Relaxed structures from a DFT study of interstitial H near the interface of amorphous HfO2 on amorphous In2O3

They can include metastable forms and reference structures, such as a clean host or a free molecule. Learned potentials proposed many of the starting structures, and made any amorphous part.

A periodic cell (HHf40In52O158, net moment 1 μB), relaxed in r2SCAN:
251
Lattice="11 0 0 0 11 0 0 0 26.2338" pbc="T T T"
O 10.863 9.489 0.053
Hf 7.694 8.167 0.223
Hf 5.54 5.479 0.333
O 9.494 7.192 0.333
O 5.811 9.492 0.271
O 10.929 4.546 0.471
In 1.802 5.627 0.512
In 9.755 0.201 0.581
O 1.068 0.787 0.557
O 3.853 6.442 0.62
O 7.693 0.883 0.709
O 2.675 3.643 0.993
O 2.705 9.552 1.209
In 0.727 2.804 1.281
In 5.73 0.349 1.391
In 4.377 8.302 1.444
O 3.767 1.238 1.592
O 6.479 7.247 1.697
O 8.624 9.4 1.687
O 9.885 1.929 1.841
In 10.631 8.389 1.936
In 7.928 2.869 2.026
O 5.555 4.614 2.113
O 1.444 7.218 2.118
In 2.124 0.142 2.468
O 6.095 2.026 2.626
In 4.17 3.053 2.687
O 1.079 5.067 2.843
O 8.236 4.727 3.023
O 0.212 10.191 3.126
O 1.382 2.022 3.21
O 5.625 10.143 3.214
O 4.266 7.51 3.43
In 7.477 9.132 3.368
In 6.489 5.936 3.457
In 10.129 5.372 3.576
O 9.944 7.471 3.72
In 10.299 1.387 3.861
In 2.446 6.46 3.872
O 8.268 1.975 4.048
O 3.488 4.501 4.171
In 6.351 0.933 4.53
O 10.455 3.445 4.542
O 2.708 10.554 4.477
O 4.339 1.999 4.612
In 1.564 3.629 4.645
O 7.147 7.547 4.563
In 4.278 9.058 4.888
O 7.911 10.421 4.931
In 0.852 9.632 5.133
O 2.279 8.052 5.323
O 6.433 4.979 5.39
In 8.317 3.564 5.454
O 1.264 5.578 5.567
O 10.7 0.469 5.668
O 9.282 5.453 5.676
In 8.972 7.48 5.69
In 4.812 3.691 5.802
In 3.217 0.872 6.1
O 5.143 10.703 6.117
O 6.692 2.373 6.154
O 1.807 2.519 6.38
O 10.377 8.862 6.471
O 4.672 7.9 6.662
In 9.003 10.526 6.662
In 2.667 6.689 7.01
In 10.766 4.887 7.084
In 6.064 6.29 7.13
O 4.228 5.173 7.224
O 7.611 7.847 7.234
O 9.617 3.018 7.271
O 4.22 2.307 7.428
In 0.35 1.514 7.51
O 1.894 10.808 7.473
In 6.009 1.277 7.755
In 5.8 9.241 7.929
O 1.652 4.972 8.079
O 7.428 10.711 8.074
O 10.121 6.48 8.313
O 10.157 0.019 8.391
O 7.323 5.09 8.538
In 3 3.538 8.57
O 1.729 7.638 8.568
In 0.311 9.125 8.599
O 4.718 10.862 8.893
In 8.274 7.067 9.143
In 8.699 3.356 9.234
O 5.987 7.538 9.165
O 1.575 2.03 9.292
In 2.671 0.168 9.504
O 6.657 2.328 9.466
O 10.558 4.143 9.65
In 0.767 5.965 9.685
O 9.502 8.814 9.733
In 8.633 10.73 10.042
In 6.09 4.443 10.148
O 4.117 4.063 10.193
O 1.364 9.85 10.38
O 9.332 1.693 10.557
In 5.619 0.787 10.69
O 6.653 9.953 10.801
In 0.421 2.782 10.994
O 3.656 0.964 11.202
O 7.919 4.194 11.176
In 5.699 7.892 11.223
O 1.705 4.689 11.315
O 0.39 7.109 11.329
O 7.944 7.168 11.267
O 3.579 7.351 11.283
O 5.769 5.785 11.766
In 9.66 8.209 11.833
In 1.953 8.498 11.883
In 3.668 5.342 11.954
O 8.889 10.181 12.225
In 8.343 2.513 12.327
O 6.642 1.272 12.393
O 1.171 1.68 12.7
O 10.305 3.631 12.656
In 7.716 5.658 12.809
In 3.22 2.077 12.885
In 0.395 5.446 12.865
O 4.417 3.68 13.117
O 5.806 8.659 13.203
In 6.965 10.355 13.158
O 0.15 8.927 13.256
O 9.628 6.612 13.438
O 3.089 9.07 13.536
H 1.566 6.687 13.711
O 9.304 1.554 13.935
In 10.116 10.643 13.864
O 7.223 3.598 13.978
O 1.552 4.084 14.156
O 4.058 6.051 14.212
Hf 0.233 2.599 14.42
O 3.711 0.954 14.546
O 6.781 6.053 14.631
Hf 4.487 8.086 14.746
Hf 5.389 4.396 14.794
In 2.214 10.42 14.793
Hf 10.478 7.687 15.049
O 8.973 9.214 15.024
O 6.96 0.357 15.099
O 0.525 0.564 15.146
O 9.718 3.671 15.265
Hf 7.998 2.413 15.518
Hf 2.391 5.493 15.509
O 0.339 5.925 15.683
O 1.027 8.789 15.702
O 3.549 3.859 15.886
O 6.059 8.411 15.925
O 3.79 9.783 16.084
Hf 4.951 0.69 16.169
O 5.979 2.661 16.206
O 3.224 7.249 16.259
O 9.115 6.628 16.355
O 0.829 2.632 16.536
Hf 7.097 6.883 16.542
O 9.123 1.078 16.561
Hf 8.148 10.259 16.639
O 5.619 5.372 16.674
Hf 9.972 4.844 16.83
O 8.163 3.725 17.172
Hf 2.233 8.614 17.343
O 10.152 9.926 17.338
Hf 0.075 0.832 17.426
O 6.193 10.731 17.435
O 1.954 5.126 17.491
O 3.715 1.265 17.613
Hf 2.602 3.172 17.649
O 7.923 8.52 17.808
O 1.653 10.547 17.759
Hf 6.326 4.129 18.012
O 0.639 7.555 18.172
O 7.298 5.89 18.387
O 4.437 3.563 18.546
O 10.663 4.535 18.717
O 1.477 1.734 18.912
Hf 9.97 8.651 18.899
O 8.279 10.664 18.856
O 10.064 1.623 19.066
Hf 6.511 9.763 19.148
O 3.117 9.072 19.194
Hf 2.914 0.209 19.333
Hf 1.23 5.874 19.383
O 5.798 7.945 19.475
O 2.127 3.913 19.689
O 3.169 6.276 19.704
O 4.918 10.806 19.902
O 8.992 7.276 20.002
Hf 0.202 3.018 20.097
O 6.139 4.474 20.188
Hf 7.081 6.465 20.294
O 10.422 9.968 20.323
Hf 8.904 0.68 20.455
Hf 4.079 3.743 20.515
O 7.165 1.855 20.641
Hf 3.993 7.758 20.552
O 0.468 7.519 20.662
O 3.657 1.77 20.786
O 7.107 10.268 21.122
O 0.263 4.98 21.183
O 1.913 10.789 21.179
O 9.556 2.562 21.356
O 8.415 5.19 21.354
Hf 5.584 0.834 21.549
O 5.414 6.722 21.596
Hf 9.87 6.589 21.85
Hf 0.82 9.165 21.782
Hf 7.418 3.549 21.852
O 1.062 2.521 21.984
O 3.181 4.751 22.035
O 7.777 7.638 22.108
O 2.754 8.133 22.101
O 5.34 2.88 22.225
O 9.264 0.178 22.415
O 9.995 8.57 22.697
O 4.228 10.949 22.738
Hf 2.439 1.097 22.791
Hf 8.015 9.596 22.91
Hf 1.298 4.477 23.007
O 6.438 4.822 23.25
O 0.658 6.495 23.218
Hf 10.217 1.825 23.266
Hf 6.429 6.842 23.429
O 8.207 2.843 23.55
O 6.755 0.359 23.558
Hf 4.425 4.389 23.633
O 0.778 0.593 23.747
O 6.137 8.866 23.709
O 2.976 2.816 23.839
O 1.137 9.039 23.884
O 10.771 3.67 24.041
O 9.236 6.298 23.96
Hf 2.597 7.313 24.03
O 4.524 6.43 24.067
Hf 4.993 10.334 24.543
O 2.449 5.221 24.555
Hf 10.451 7.878 24.721
O 3.092 0.408 24.885
O 8.576 9.062 24.85
O 9.355 1.175 25.025
O 3.514 8.904 24.967
Hf 7.406 1.784 25.081
In 9.37 4.71 25.317
O 4.944 3.882 25.543
O 6.87 6.577 25.469
O 5.448 1.149 25.594
Hf 1.788 10.045 25.605
O 1.26 7.362 25.661
In 3.533 2.22 25.87
O 7.793 3.621 26.207

A periodic cell (HHf40In52O158, charge -1), relaxed in r2SCAN:
251
Lattice="11 0 0 0 11 0 0 0 26.2338" pbc="T T T"
O 9.511 7.138 0.238
Hf 7.703 8.149 0.218
O 5.843 9.482 0.208
Hf 5.52 5.534 0.31
O 10.988 4.585 0.395
O 1.059 0.842 0.544
O 3.843 6.512 0.509
In 9.833 0.24 0.635
O 7.731 0.855 0.722
In 1.778 5.727 0.658
O 2.712 3.701 0.974
O 2.795 9.701 1.091
In 5.728 0.358 1.371
In 0.757 2.92 1.399
In 4.324 8.329 1.458
O 3.778 1.292 1.571
O 6.443 7.218 1.609
O 8.663 9.33 1.652
O 9.89 2.006 1.868
In 10.72 8.357 1.911
In 7.924 2.917 2.035
O 5.556 4.636 2.069
O 1.52 7.311 2.105
In 2.123 0.169 2.443
O 6.102 2.041 2.599
In 4.186 3.089 2.687
O 1.02 4.798 2.868
O 8.251 4.818 2.903
O 0.18 10.225 3.043
O 5.597 10.149 3.16
O 1.361 1.976 3.264
In 7.482 9.219 3.335
In 6.473 5.961 3.434
O 4.261 7.485 3.409
In 10.134 5.349 3.586
O 10.042 7.473 3.735
In 2.354 6.469 3.818
In 10.267 1.449 3.903
O 8.237 2.074 4.073
O 3.502 4.521 4.167
In 6.337 0.985 4.548
O 7.155 7.597 4.481
O 2.679 10.568 4.464
O 4.355 2.004 4.625
In 1.578 3.619 4.644
O 10.434 3.45 4.736
In 4.227 9.049 4.851
O 7.903 10.496 4.904
In 0.789 9.616 5.03
O 2.233 8.072 5.308
O 6.417 5.006 5.382
In 8.304 3.591 5.56
O 1.299 5.597 5.571
In 8.958 7.542 5.625
O 10.704 0.49 5.68
O 9.226 5.508 5.655
In 4.791 3.716 5.812
In 3.207 0.869 6.109
O 5.104 10.678 6.131
O 6.686 2.397 6.22
O 1.843 2.564 6.423
O 10.367 8.904 6.476
O 4.618 7.892 6.632
In 8.986 10.565 6.658
In 10.78 4.956 6.982
In 2.638 6.741 7.018
In 6.032 6.327 7.106
O 7.578 7.898 7.173
O 4.192 5.179 7.265
O 9.652 3.128 7.426
In 0.336 1.594 7.52
O 4.214 2.314 7.465
O 1.884 10.882 7.573
In 5.734 9.322 7.839
In 6.022 1.361 7.87
O 1.567 5.018 8.15
O 7.417 10.756 8.1
O 10.117 6.469 8.292
O 10.138 0.105 8.396
In 2.971 3.6 8.527
In 0.374 9.254 8.537
O 7.312 5.155 8.584
O 1.743 7.694 8.65
In 8.3 7.159 9.043
O 4.728 10.928 9.002
O 5.931 7.632 9.101
In 8.713 3.506 9.336
O 1.512 2.161 9.374
In 2.678 0.334 9.546
O 6.627 2.4 9.603
In 0.694 6.059 9.725
O 9.56 8.847 9.706
In 8.669 10.821 9.99
O 10.436 4.381 10.066
In 6.03 4.508 10.135
O 4.04 4.151 10.21
O 1.304 10.03 10.397
O 9.328 1.824 10.649
In 5.599 0.835 10.822
O 6.694 10.014 10.894
In 0.352 2.844 11.105
In 5.856 8.021 11.124
O 7.924 7.246 11.175
O 3.613 1.016 11.341
O 7.787 4.273 11.329
O 3.55 7.531 11.432
O 0.434 7.171 11.47
O 1.67 4.775 11.558
O 5.676 5.923 11.725
In 9.642 8.269 11.815
In 1.808 8.739 11.885
In 3.655 5.3 11.999
O 9.009 10.29 12.08
H 3.811 7.812 12.329
In 8.268 2.592 12.422
O 6.681 1.233 12.52
O 0.999 1.639 12.807
In 7.641 5.831 12.777
O 10.213 3.691 12.898
In 3.077 2.136 12.993
In 0.203 5.522 12.958
O 4.435 3.65 13.175
O 5.775 8.65 13.184
In 7.108 10.284 13.187
O 0.182 9.043 13.342
O 9.463 6.809 13.434
O 3.084 8.994 13.562
In 10.247 10.87 13.621
O 9.238 1.617 14.044
O 7.2 3.533 14.206
O 3.953 6.098 14.166
O 1.546 4.031 14.278
O 3.649 0.975 14.614
Hf 0.146 2.673 14.582
O 6.658 6.06 14.604
O 8.78 9.396 14.656
Hf 5.382 4.329 14.84
O 0.757 6.467 14.775
Hf 4.539 8.106 14.802
In 2.232 10.415 14.82
O 6.88 0.364 15.155
O 0.499 0.547 15.184
Hf 10.44 8.004 15.166
Hf 2.411 5.523 15.535
Hf 7.934 2.228 15.63
O 9.684 3.633 15.679
O 6.238 8.47 15.84
O 1.199 8.842 15.751
O 3.582 3.877 15.952
O 3.871 9.75 16.081
Hf 4.923 0.642 16.208
O 5.887 2.615 16.272
O 9.2 6.529 16.273
O 3.359 7.198 16.367
Hf 7.146 6.835 16.485
Hf 8.055 10.076 16.501
O 9.136 0.823 16.588
O 0.909 2.468 16.605
O 5.691 5.365 16.742
O 10.012 9.32 16.889
Hf 9.392 4.734 17.302
Hf 0.101 0.797 17.409
O 1.731 5.08 17.386
Hf 2.261 8.527 17.418
O 8.033 3.229 17.498
O 6.236 10.728 17.493
O 3.649 1.174 17.633
Hf 2.566 3.147 17.661
O 7.816 8.368 17.788
O 1.501 10.42 17.897
Hf 6.24 3.989 18.031
O 0.648 7.492 18.137
O 7.649 5.616 18.263
O 4.401 3.434 18.569
O 10.608 4.457 18.796
Hf 9.91 8.625 18.823
O 8.479 10.386 18.803
O 10.075 1.574 19.035
O 1.494 1.688 18.959
Hf 6.564 9.676 19.136
O 3.17 9.059 19.215
Hf 2.922 0.162 19.389
Hf 1.203 5.836 19.385
O 5.824 7.84 19.376
O 2.133 3.907 19.643
O 3.136 6.304 19.562
O 9.063 7.187 19.9
O 4.963 10.723 19.921
Hf 0.238 2.935 20.143
O 6.127 4.471 20.096
Hf 7.141 6.406 20.23
O 10.494 9.904 20.251
Hf 8.943 0.599 20.423
Hf 4.093 3.654 20.54
Hf 4.024 7.677 20.533
O 7.203 1.793 20.577
O 0.511 7.424 20.657
O 3.653 1.698 20.794
O 7.198 10.234 21.047
O 0.288 4.913 21.185
O 1.921 10.747 21.21
O 9.582 2.484 21.336
O 8.434 5.126 21.28
O 5.48 6.657 21.519
Hf 5.637 0.764 21.556
Hf 0.85 9.095 21.746
Hf 7.454 3.479 21.826
Hf 9.9 6.526 21.845
O 1.091 2.47 21.991
O 3.203 4.727 21.969
O 7.804 7.589 21.978
O 5.377 2.835 22.148
O 2.78 8.051 22.063
O 9.327 0.119 22.366
O 10.012 8.523 22.637
O 4.25 10.911 22.716
Hf 2.479 1.062 22.822
Hf 8.048 9.556 22.881
Hf 1.318 4.443 23.03
O 6.464 4.777 23.176
O 0.629 6.447 23.221
Hf 10.23 1.783 23.288
Hf 6.52 6.793 23.394
O 6.779 0.308 23.483
O 8.206 2.744 23.491
Hf 4.442 4.407 23.616
O 6.157 8.823 23.609
O 0.815 0.586 23.809
O 2.994 2.825 23.802
O 1.155 9.024 23.827
O 9.175 6.281 23.871
O 10.742 3.659 23.997
O 4.593 6.434 24.001
Hf 2.63 7.303 24.04
O 2.519 5.226 24.48
Hf 5.034 10.293 24.535
Hf 10.47 7.869 24.691
O 8.569 9.004 24.788
O 3.145 0.439 24.851
O 3.523 8.922 24.899
O 9.368 1.102 25.008
Hf 7.443 1.77 25.11
In 9.394 4.784 25.344
O 6.91 6.537 25.42
O 4.983 3.896 25.5
O 5.491 1.136 25.553
O 1.268 7.346 25.611
Hf 1.783 10.106 25.557
In 3.549 2.255 25.871
O 7.861 3.572 26.152
O 10.873 9.492 26.226

A periodic cell (HHf40In52O158, charge +1), relaxed in HSE06:
251
Lattice="11 0 0 0 11 0 0 0 26.2338" pbc="T T T"
O 10.879 9.491 0.022
Hf 7.72 8.118 0.247
Hf 5.541 5.524 0.347
O 9.523 7.165 0.298
O 5.797 9.461 0.28
O -0.001 4.537 0.398
O 3.847 6.473 0.529
In 9.839 0.23 0.637
O 1.052 0.848 0.567
In 1.777 5.685 0.621
O 7.744 0.84 0.738
O 2.718 3.674 0.989
O 2.751 9.711 1.102
In 5.735 0.351 1.392
In 0.767 2.894 1.412
In 4.245 8.317 1.395
O 3.791 1.289 1.6
O 6.484 7.147 1.628
O 8.644 9.321 1.703
O 9.908 1.961 1.91
In 10.717 8.33 1.916
In 7.953 2.858 2.035
O 5.569 4.627 2.115
O 1.494 7.243 2.087
In 2.114 0.165 2.452
O 6.124 2.033 2.62
In 4.206 3.083 2.694
O 1.01 4.757 2.893
O 8.299 4.731 2.958
O 0.214 10.17 3.069
O 5.642 10.227 3.245
O 1.361 1.961 3.288
In 6.586 5.912 3.429
O 4.188 7.602 3.374
In 7.469 9.223 3.366
In 10.162 5.332 3.613
In 2.353 6.47 3.797
O 10.071 7.438 3.763
In 10.291 1.466 3.939
O 8.257 2.042 4.108
O 3.493 4.523 4.165
O 7.205 7.567 4.46
O 2.659 10.584 4.514
In 6.343 0.986 4.56
O 4.366 2.029 4.646
In 1.588 3.619 4.649
O 10.45 3.438 4.791
In 4.199 9.079 4.861
In 0.778 9.594 5.03
O 7.88 10.47 4.956
O 2.221 8.061 5.302
O 6.419 5.014 5.403
In 8.306 3.577 5.554
O 1.295 5.593 5.57
In 8.97 7.511 5.642
O 10.7 0.475 5.693
O 9.225 5.482 5.66
In 4.794 3.742 5.804
In 3.203 0.895 6.125
O 6.691 2.394 6.228
O 5.071 10.703 6.169
O 1.824 2.55 6.421
O 10.349 8.906 6.46
O 4.622 7.932 6.63
In 8.989 10.555 6.664
In 10.769 4.943 6.985
In 2.614 6.744 6.992
In 6.014 6.351 7.126
O 4.174 5.224 7.218
O 7.582 7.859 7.166
O 9.649 3.122 7.448
In 0.334 1.587 7.526
O 4.209 2.365 7.456
O 1.884 10.914 7.62
In 5.993 1.371 7.865
In 5.716 9.344 7.86
O 1.554 5.021 8.143
O 7.402 10.766 8.073
O 10.054 6.435 8.285
O 10.124 0.108 8.391
In 2.964 3.624 8.533
O 7.27 5.15 8.603
O 1.662 7.7 8.561
In 0.381 9.3 8.576
O 4.713 10.957 9.002
In 8.259 7.171 9.066
O 5.948 7.678 9.103
In 8.706 3.507 9.348
O 1.514 2.171 9.366
In 2.67 0.348 9.588
O 6.623 2.372 9.594
In 0.656 6.085 9.683
O 9.57 8.859 9.683
O 10.429 4.39 10.028
In 8.63 10.8 9.986
O 4.044 4.195 10.168
In 6.031 4.468 10.161
O 1.367 9.986 10.444
O 9.331 1.807 10.626
In 5.614 0.798 10.838
O 6.698 9.997 10.846
In 0.37 2.91 11.079
O 7.925 7.298 11.17
In 5.679 8.006 11.151
O 3.639 1.085 11.317
O 7.807 4.241 11.308
O 3.574 7.454 11.313
O 0.45 7.152 11.437
O 1.677 4.732 11.546
O 5.728 5.903 11.7
In 9.678 8.269 11.788
In 3.654 5.421 11.935
In 1.973 8.599 11.859
O 9.041 10.293 12.062
In 8.286 2.572 12.422
O 6.733 1.186 12.491
O 1.013 1.623 12.728
In 7.651 5.851 12.71
O 10.238 3.678 12.868
In 0.233 5.509 12.933
In 3.107 2.199 12.972
O 4.424 3.72 13.107
O 5.762 8.729 13.172
In 7.186 10.259 13.199
In 10.551 0.023 13.251
O 0.125 9.04 13.292
O 9.478 6.765 13.391
O 2.974 9.053 13.635
O 9.297 1.556 13.995
O 7.196 3.465 14.171
O 3.985 6.082 14.176
O 1.536 4.012 14.259
O 3.731 1.051 14.578
Hf 0.122 2.671 14.589
O 6.72 6.007 14.555
O 0.809 6.534 14.68
Hf 4.5 8.085 14.683
O 8.606 9.188 14.677
Hf 5.396 4.323 14.795
In 2.302 10.559 14.88
H 1.655 8.224 15.015
O 6.922 0.352 15.146
O 0.521 0.547 15.103
Hf 10.271 7.981 15.078
Hf 2.411 5.497 15.51
Hf 7.953 2.208 15.601
O 9.681 3.621 15.658
O 1.198 8.8 15.651
O 3.595 3.872 15.927
O 6.066 8.368 15.874
O 3.835 9.786 16.099
Hf 4.963 0.642 16.211
O 9.211 6.502 16.238
O 5.912 2.6 16.263
O 3.246 7.241 16.28
Hf 7.12 6.83 16.432
Hf 8.094 10.082 16.48
O 9.177 0.819 16.573
O 0.919 2.45 16.586
O 5.699 5.345 16.692
O 10.038 9.282 16.822
Hf 9.384 4.726 17.296
Hf 0.109 0.806 17.404
O 1.732 5.066 17.358
O 8.039 3.22 17.47
Hf 2.325 8.541 17.484
O 6.276 10.719 17.471
O 3.67 1.179 17.62
Hf 2.586 3.147 17.647
O 7.816 8.37 17.73
O 1.52 10.408 17.815
Hf 6.247 3.984 17.999
O 0.687 7.523 18.145
O 7.644 5.613 18.232
O 4.411 3.44 18.561
O 10.614 4.453 18.779
Hf 9.914 8.611 18.793
O 8.516 10.36 18.792
O 1.518 1.68 18.942
O 10.104 1.556 19.037
Hf 6.592 9.667 19.119
O 3.218 9.082 19.216
Hf 2.955 0.184 19.392
Hf 1.208 5.83 19.369
O 5.85 7.845 19.401
O 3.125 6.362 19.509
O 2.152 3.912 19.626
O 9.052 7.198 19.891
O 5.004 10.738 19.906
Hf 0.258 2.929 20.14
O 6.151 4.449 20.078
Hf 7.155 6.387 20.229
O 10.52 9.876 20.227
Hf 8.973 0.572 20.429
Hf 4.123 3.638 20.535
Hf 4.043 7.668 20.543
O 7.241 1.774 20.61
O 0.502 7.399 20.66
O 3.674 1.683 20.79
O 7.228 10.215 21.042
O 0.3 4.888 21.173
O 1.941 10.732 21.205
O 9.622 2.442 21.342
O 8.448 5.112 21.279
O 5.483 6.631 21.507
Hf 5.672 0.748 21.557
Hf 0.85 9.079 21.741
Hf 7.462 3.473 21.839
Hf 9.914 6.511 21.852
O 1.123 2.452 21.983
O 3.226 4.707 21.96
O 7.811 7.55 22.011
O 5.398 2.823 22.136
O 2.78 8.055 22.052
O 9.354 0.082 22.368
O 10.017 8.492 22.646
O 4.275 10.915 22.73
Hf 2.505 1.056 22.814
Hf 8.059 9.529 22.891
Hf 1.342 4.426 23.008
O 6.463 4.772 23.184
O 0.673 6.432 23.187
Hf 10.254 1.748 23.284
Hf 6.481 6.792 23.398
O 6.799 0.293 23.499
O 8.233 2.74 23.505
Hf 4.443 4.396 23.628
O 6.156 8.824 23.616
O 0.849 0.568 23.816
O 3.023 2.811 23.807
O 1.143 9.004 23.839
O 9.255 6.236 23.921
O 10.784 3.615 23.989
O 4.564 6.433 23.979
Hf 2.608 7.292 24.029
O 2.524 5.207 24.475
Hf 5.029 10.284 24.546
Hf 10.469 7.845 24.709
O 8.567 8.967 24.802
O 3.164 0.444 24.869
O 3.502 8.921 24.918
O 9.384 1.076 25.012
Hf 7.464 1.737 25.106
In 9.437 4.68 25.306
O 6.886 6.547 25.421
O 4.996 3.895 25.52
Hf 1.768 10.129 25.538
O 5.512 1.112 25.579
O 1.254 7.298 25.607
In 3.578 2.249 25.881
O 7.902 3.533 26.173

A periodic cell (HHf40In52O158, net moment 1 μB), relaxed in HSE06:
251
Lattice="11 0 0 0 11 0 0 0 26.2338" pbc="T T T"
O 10.871 9.494 0.025
Hf 7.716 8.116 0.245
O 9.519 7.165 0.298
O 5.787 9.458 0.293
O 10.997 4.536 0.395
Hf 5.562 5.511 0.354
O 3.864 6.457 0.529
In 9.832 0.231 0.64
O 1.043 0.85 0.574
In 1.788 5.675 0.579
O 7.736 0.844 0.741
O 2.714 3.669 0.994
O 2.739 9.706 1.103
In 5.73 0.346 1.403
In 0.759 2.898 1.424
In 4.229 8.309 1.382
O 3.784 1.283 1.611
O 6.503 7.127 1.628
O 8.64 9.324 1.702
O 9.899 1.959 1.921
In 10.721 8.317 1.91
In 7.943 2.857 2.04
O 5.576 4.614 2.125
O 1.497 7.218 2.068
In 2.105 0.16 2.455
O 6.12 2.024 2.631
In 4.204 3.078 2.701
O 1.002 4.736 2.893
O 8.304 4.731 2.947
O 0.219 10.149 3.067
O 1.351 1.951 3.294
O 5.643 10.224 3.259
In 6.595 5.906 3.434
O 4.188 7.601 3.363
In 7.474 9.224 3.37
In 10.162 5.323 3.618
In 2.354 6.46 3.783
O 10.073 7.429 3.757
In 10.28 1.469 3.951
O 8.247 2.05 4.118
O 3.491 4.523 4.164
O 7.212 7.566 4.459
O 2.659 10.581 4.518
In 6.338 0.981 4.576
O 4.359 2.031 4.654
In 1.587 3.612 4.652
O 10.448 3.434 4.802
In 4.202 9.077 4.856
In 0.78 9.588 5.032
O 7.889 10.474 4.955
O 2.225 8.051 5.285
O 6.42 5.012 5.407
In 8.299 3.573 5.574
O 1.284 5.589 5.556
In 8.977 7.503 5.645
O 10.699 0.467 5.693
O 9.221 5.476 5.656
In 4.792 3.743 5.812
In 3.201 0.889 6.137
O 6.679 2.392 6.239
O 5.07 10.707 6.171
O 1.817 2.535 6.414
O 10.352 8.9 6.455
O 4.627 7.94 6.626
In 8.99 10.543 6.672
In 10.765 4.926 6.981
In 2.612 6.734 6.977
In 6.014 6.356 7.141
O 4.175 5.231 7.211
O 7.59 7.86 7.163
O 9.631 3.109 7.438
In 0.337 1.578 7.532
O 4.202 2.371 7.462
O 1.886 10.91 7.629
In 5.985 1.377 7.886
In 5.71 9.349 7.875
O 1.56 5.005 8.12
O 7.395 10.77 8.066
O 10.057 6.427 8.268
O 10.125 0.105 8.393
O 1.659 7.686 8.534
In 2.967 3.62 8.56
O 7.268 5.146 8.602
In 0.391 9.296 8.596
O 4.705 10.963 9.009
In 8.272 7.17 9.062
O 5.954 7.671 9.096
In 8.697 3.496 9.347
O 1.513 2.165 9.364
In 2.667 0.345 9.616
O 6.614 2.376 9.61
In 0.666 6.066 9.666
O 9.565 8.866 9.67
O 10.439 4.362 9.983
In 8.618 10.799 9.99
O 4.053 4.227 10.168
In 6.04 4.481 10.184
O 1.396 9.951 10.445
O 9.32 1.803 10.623
O 6.692 10.001 10.822
In 5.6 0.796 10.864
In 0.368 2.909 11.083
O 7.935 7.298 11.156
In 5.695 7.998 11.156
O 3.632 1.139 11.323
O 7.83 4.25 11.306
O 3.599 7.436 11.251
O 0.425 7.163 11.379
O 1.668 4.74 11.509
O 5.746 5.896 11.731
In 9.687 8.278 11.791
In 1.997 8.552 11.879
In 3.65 5.432 11.953
O 9.047 10.288 12.057
In 8.286 2.576 12.424
O 6.751 1.168 12.494
O 0.989 1.622 12.72
In 7.69 5.871 12.716
O 10.245 3.696 12.863
In 0.237 5.526 12.916
In 3.078 2.215 13.021
O 4.424 3.723 13.11
O 5.839 8.684 13.174
In 7.208 10.251 13.225
In 10.525 0.023 13.286
O 0.184 9.061 13.285
O 9.52 6.799 13.376
O 3.135 9.145 13.529
H 1.831 6.944 13.572
O 9.293 1.575 14
O 7.193 3.451 14.152
O 1.59 3.987 14.234
O 4.066 6.085 14.204
O 3.66 1.035 14.609
Hf 0.134 2.685 14.59
O 6.8 5.982 14.576
Hf 4.513 8.125 14.705
O 8.711 9.287 14.684
Hf 5.421 4.338 14.787
O 0.741 6.434 14.794
In 2.254 10.457 14.832
O 0.52 0.574 15.107
Hf 10.414 8.077 15.125
O 6.904 0.362 15.151
Hf 2.469 5.499 15.523
Hf 7.949 2.219 15.605
O 9.686 3.645 15.646
O 1.187 8.864 15.705
O 6.15 8.406 15.828
O 3.612 3.868 15.932
O 3.861 9.78 16.076
Hf 4.936 0.641 16.198
O 5.916 2.612 16.264
O 9.239 6.551 16.271
O 3.313 7.223 16.301
Hf 7.155 6.842 16.432
Hf 8.082 10.092 16.488
O 9.151 0.84 16.584
O 0.906 2.468 16.595
O 5.714 5.363 16.687
O 10.035 9.366 16.893
Hf 9.399 4.755 17.28
Hf 0.098 0.796 17.392
O 1.77 5.074 17.366
Hf 2.253 8.546 17.375
O 8.044 3.251 17.46
O 6.252 10.722 17.477
O 3.671 1.181 17.633
Hf 2.582 3.136 17.651
O 7.822 8.384 17.75
O 1.514 10.438 17.871
Hf 6.246 3.998 17.99
O 0.657 7.502 18.135
O 7.648 5.626 18.239
O 4.409 3.454 18.56
O 10.622 4.46 18.772
Hf 9.907 8.619 18.811
O 8.486 10.379 18.817
O 1.509 1.691 18.944
O 10.097 1.552 19.042
Hf 6.576 9.673 19.12
O 3.171 9.059 19.181
Hf 2.927 0.16 19.373
Hf 1.212 5.836 19.364
O 5.841 7.843 19.383
O 2.141 3.904 19.633
O 3.137 6.303 19.574
O 9.037 7.204 19.912
O 4.971 10.707 19.924
Hf 0.248 2.932 20.129
O 6.145 4.458 20.082
Hf 7.141 6.395 20.225
O 10.499 9.887 20.25
Hf 8.959 0.581 20.434
Hf 4.106 3.655 20.529
Hf 4.023 7.695 20.509
O 7.221 1.782 20.617
O 0.49 7.412 20.649
O 3.678 1.691 20.787
O 7.201 10.224 21.059
O 0.288 4.898 21.174
O 1.931 10.741 21.212
O 9.609 2.453 21.344
O 8.434 5.121 21.291
Hf 5.643 0.756 21.545
O 5.471 6.659 21.503
Hf 0.843 9.085 21.736
Hf 7.444 3.483 21.841
Hf 9.904 6.519 21.845
O 1.109 2.459 21.987
O 3.208 4.699 21.979
O 7.801 7.562 22.025
O 2.775 8.072 22.044
O 5.383 2.837 22.146
O 9.336 0.094 22.381
O 10.009 8.499 22.649
O 4.266 10.928 22.743
Hf 2.492 1.064 22.812
Hf 8.046 9.537 22.894
Hf 1.33 4.434 23.005
O 6.449 4.784 23.189
O 0.68 6.448 23.175
Hf 10.244 1.759 23.283
Hf 6.447 6.807 23.384
O 6.789 0.302 23.523
O 8.219 2.751 23.511
Hf 4.433 4.393 23.631
O 6.146 8.835 23.634
O 0.838 0.58 23.821
O 3.013 2.81 23.82
O 1.136 9.017 23.835
O 9.271 6.239 23.926
O 10.773 3.624 23.99
O 4.537 6.436 23.964
Hf 2.598 7.3 24.01
O 2.502 5.211 24.493
Hf 5.02 10.295 24.552
Hf 10.463 7.852 24.703
O 8.565 8.976 24.807
O 3.153 0.444 24.878
O 3.494 8.922 24.919
O 9.378 1.094 25.021
Hf 7.454 1.738 25.106
In 9.428 4.683 25.309
O 6.874 6.556 25.41
O 4.99 3.894 25.523
Hf 1.759 10.127 25.538
O 5.5 1.115 25.597
O 1.252 7.314 25.601
In 3.569 2.247 25.888
O 7.884 3.547 26.18
